First-principles data

Calculations on BaAuZn2Ga (I4mm) with GGA-PBEsol yield a cell volume per atom of 21.5 Å³/atom.
With HSE, we obtain for Co4ZnAl3 (P4/mmm) a formation enthalpy of -0.29 eV per atom.
Calculations on monoclinic Au6Sn5 (C2/c) with GGA-PBEsol yield an average first-shell bond length around the Au site of 2.910 Å.
Calculations on Ti3SbO2 (P-3m1) (at 12 GPa) with r²SCAN+SOC yield a calculated energy band gap of 0.00 eV.